We ran r²SCAN+rVV10 on Nb$_2$Cu (I4/mcm) and found that its volume per atom is 15.9 Å^3/atom.

When Ba$_3$Mg$_5$Ge$_4$ (P$\bar{4}$3m) is calculated with DFT-r2SCAN, the ρ is 3.800 g/cc, the mean nearest-neighbour distance is 3.003 Å, the unit-cell edge length a is 7.114 Å, the average bond length from Mg to its 4 closest atoms is 3.037 Å and the average bond length from Ba to its 4 closest atoms is 3.171 Å.